First-principles data

r2SCAN molecular dynamics run on Al2O3, recoiling O atom, corundum structure, bonded to 4 Al, 190-atom cell at 0 K, kicked about 3° off the line of one of its bonds, away from that neighbour, 45° from pointing at a bonded neighbour, 60° from the c axis, on a line that passes 1.0 Å from the O atom 4.5 Å ahead, one trajectory after a recoil of 35.7 eV finished: PKA kinetic energy at t = 28.14 fs = 6.71 eV, PKA kinetic energy at t = 41.01 fs = 2.35 eV, PKA kinetic energy at t = 62.95 fs = 1.20 eV, PKA kinetic energy at t = 92.64 fs = 0.40 eV, PKA kinetic energy at t = 140.79 fs = 0.62 eV, PKA kinetic energy at t = 208.53 fs = 0.03 eV
r2SCAN with semicore states run on a-InGaZnO₄ (cooling rate 3 K/ps), O atom (bonded to 3 In and 1 Zn at 2.03 to 2.31 Å), defect-free, quenched sample 7 (remark: such values missed their lab check; a learned potential made the glass) finished: nuclear quadrupole coupling constant C_Q of ¹⁷O = -2.79 MHz
r2SCAN+rVV10 run on hydrogen-free a-SiOC containing 9 at.% carbon (Si₄₂C₁₀O₆₄ cell), one triplet O2 molecule, at one cell's bottleneck, in a ring of 12 Si, 1 C and 11 O atoms, centred 2.94 Å from the nearest atom of the undisturbed glass, closest contact O to O 2.63 Å, at the transition state (remark: the glass is a bond-switching model; the search can miss sites where the gas takes an electron or reacts; the barrier is only a lower bound for its path) finished: highest harmonic vibrational wavenumber of the guest in the rigid glass = 1600 cm-1, 2nd highest harmonic frequency of the guest (host atoms fixed) = 160 cm-1, 3rd highest harmonic frequency from the guest-only partial Hessian = 100 cm-1, guest harm. vib. freq. (4th highest, glass fixed) = 100 cm-1, guest harm. vib. freq. (5th highest, glass fixed) = 60 cm-1
r2SCAN with HSE06 band edges run on beta-MoSi₂, F(Si) center, in the growth that favours it most, with chemical potentials relative to the elements of -4.11 eV for F and -0.49 eV for Si (remark: an unsure finite-size correction; not checked against measurements) finished: energy of formation for net charge -3 with the electron chemical potential at the VBM = 4.05 eV, energy of formation for net charge -5 with the electron chemical potential at the VBM = 5.00 eV
r2SCAN+rVV10 run on single Ru adatom on the Ta_0.75Ir_0.25 top layer of Ta(110) (remark: not checked against measurements; the added element's arrangement is assumed) finished: adatom migration barrier for hopping in the most favorable direction = 0.888 eV, exchange diffusion barrier with a surface atom = 0.799 eV
CCSD(T)//ωB97X-D3(BJ) run on Ta(NH₂)₃⁻ formation by electron attachment to gas-phase TaO(NH₂)₃ with loss of a neutral oxygen atom (remark: not checked against measurements; spin-contaminated) finished: thermochemical threshold at 0 K = 8.33 eV
PBE0-D3(BJ) run on gas-phase reaction Zn(iPr)Cl → ZnCl + iPr finished: r(Zn-C), leaving ligand, reactant geometry = 1.938 Å, total Mayer-Wiberg bond order to the leaving ligand = 0.64, inverse compliance constant of the breaking bond = 215 N/m, Bader charge of the leaving ligand in the reactant = -0.29 e, non-ZPE-corrected dissociation energy to fragments in their unrelaxed geometries = 301 kJ mol⁻¹
optB88-vdW on rev-vdW-DF2 geometries run on unmodified copper (111), ordered monolayer of the thiol C11H22S (R-SH → RS* + ½ H2, R = undec-10-enyl) (remark: this kind of calculation missed its lab check; without the metal adatoms that real thiolates bind) finished: energetically most favorable coverage on a per-molecule basis (out of 3.64, 4.55 and 5.21) = 4.55 molecules/nm²